DFT results

1. InGa5P3Sb2As in Pm: PW91 ΔE_mix vs. Pm InGa5P3As3 and Pm InGa5P3Sb3 2.845 meV/atom
2. InGa5P3SbAs2 in Pm: DFT (PBEsol) ΔE_mix vs. Pm InGa5P3As3 and Pm InGa5P3Sb3 7.813 meV/atom